Calculated properties

Task: estimate the HSE06 on r²SCAN geometries result for nickel on the gallium sublattice at the Ga-core 30° Shockley partial dislocation in GaAs (space group F-43m) (Burgers vector 1/6⟨112⟩, line along ⟨110⟩, glide plane (111), core structure: glide set, with its core atoms paired along the line, one defect per 16.0 Å of line) (remark: not checked against measurements).
Answer: equilibrium charge state q at the dislocation core for EF = E_VBM + Eg/2 0.00 e, equilibrium charge state q in the bulk for EF = E_VBM + Eg/2 -1 e, Fermi level above the bulk VBM at which the defect at the core changes between charge states 0 and -1 1.03 eV, (0/-1) transition level above the bulk valence band maximum for the defect in bulk material 0.11 eV and (-1/-2) transition level above the bulk valence band maximum for the defect in bulk material 1.26 eV